r2SCAN+rVV10 gives the reaction Hf(MeCp)2Me(OMe) → Hf(MeCp)2(OMe)* + Me* (Hf(MeCp)2Me(OMe) = methoxo(methyl)bis(methylcyclopentadienyl)hafnium) at a full inhibitor layer of 3-hexyne (bound by hexyne → C6H9* + ½ H2; 3.2 per nm²) on clean ruthenium (0001) surface (in-plane cell area 1.57 nm²) (remark: an unconfirmed saddle) a q<sub>Bader</sub> of the reacting Ru atom at the transition state of 0.30 e, a q<sub>Bader</sub> of the reacting Hf atom at the transition state of 2.24 e and a q<sub>Bader</sub> of the reacting C atom at the transition state of -0.31 e.